According to rev-vdW-DF2, In9AlGa2Se12 (space group P31m) (remark: doubtful: it includes the strain energy of another functional's geometry) has a formation energy referenced to the P3m1 phases of In3GaSe4 and In3AlSe4 of -1.382 meV/atom.